r²SCAN predicts that a Ga atom (bonded to 4 O; 3.40 Å from the defect) at an O vacancy (charge +2; the missing O was bonded to 1 In, 1 Ga and 1 Zn; nearest metals Ga at 2.2 Å, In at 2.3 Å, Zn at 2.3 Å, Zn at 2.7 Å and Zn at 3.2 Å) in amorphous phase of InGaZnO₄ (3 K/ps quench) (remark: not checked against measurements; a learned potential made the glass; without the cell's charged background, about 0.2 eV higher per unit of positive charge; with the core hole its sign may differ) has an initial-state Ga 1s binding-energy shift (relative to its element's mean in the defect-free film) of 0.09 eV and an initial-state Ga 1s binding-energy shift (relative to the same atom without the defect) of 0.09 eV.